Computed values

- PbTiF6 (R-3m, rhombohedral): r²SCAN energy of formation -3.28 eV/atom
- BaCu2Si2 (I4/mmm, tetragonal): r²SCAN energy of formation -0.26 eV/atom
- Y4CoBi (P21/c, monoclinic): r²SCAN energy of formation -0.39 eV/atom
- La4RhSn2 (P21/m): r²SCAN energy of formation -0.79 eV/atom
- BaSrZrNbO6 (F-43m): r²SCAN energy of formation -3.31 eV/atom
- VIr5 (Cmmm, orthorhombic): r²SCAN energy of formation -0.35 eV/atom
- La2Pd3PtIn2 (P3m1, trigonal): r²SCAN energy of formation -0.90 eV/atom
- GaV2Te4 (C2/m): r²SCAN+rVV10 energy of formation -0.43 eV/atom